First-principles data

formula; case; theory; remark; result
single CO2 molecule on free-standing monolayer hexagonal BN with a four-ring, pyrene-like nanopore of 16 missing atoms, rimmed by 10 atoms each with one H; saddle-point configuration for permeation, upper denotes one of the optimized defect's two different faces; r²SCAN+rVV10; within the noise; "5th highest harmonic frequency from the guest-only partial Hessian 40 1/cm; 6th highest harmonic frequency from the guest-only partial Hessian 29 1/cm; 7th highest harmonic frequency from the guest-only partial Hessian 22 1/cm; harmonic wavenumber of the guest with the sheet held still (8th highest mode, negative if imaginary) -26 cm-1; imaginary frequency along the reaction coordinate with the sheet fixed 52 1/cm"
one S atom on free-standing monolayer h-BN with a Stone–Wales defect; site reached on arriving from above, the relaxed defect's two sides being inequivalent and one designated upper; r²SCAN+rVV10; the atom heals the defect; "guest harmonic frequency ω (highest mode, sheet held rigid) 450 1/cm; guest harmonic frequency ω (mode 2 in descending order, sheet held rigid) 351 1/cm; fixed-sheet ν̃_harm of the 3rd highest guest mode 205 1/cm"